## Nb2WAlC2 (space group #186), neutral vacant C site (next to 3 Nb and 3 W), 48-atom cell
PBEsol results
near-Fermi-level density of states (DOS, window half-width ≈ 0.4 eV): 0.376 states/eV per atom